r2SCAN gives RhTeS (P21/c) an avg. Im ε_inter for λ from 800 to 2500 nm of 23. r2SCAN gives Co2FeGa (P4/mmm) an avg. Im ε_inter for λ from 800 to 2500 nm of 27. r2SCAN gives TiAgAl2 (P4/mmm, #123) an avg. Im ε_inter for λ from 800 to 2500 nm of 26. r2SCAN gives Hf3GeC (Cmcm, #63) an avg. Im ε_inter for λ from 800 to 2500 nm of 20. r2SCAN predicts that SrAu10Zn2 (Fmmm) has an avg. Im ε_inter for λ from 800 to 2500 nm of 52. r2SCAN gives ordered ScAs0.5P0.5 (P6_3/mmc, #194) an avg. Im ε_inter for λ from 800 to 2500 nm of 9.1. r2SCAN+rVV10 predicts that CoPt2Se6 (C2/m, #12) has an avg. Im ε_inter for λ from 800 to 2500 nm of 13. r2SCAN gives CaAu2Ge (Pnma, #62) an avg. Im ε_inter for λ from 800 to 2500 nm of 37.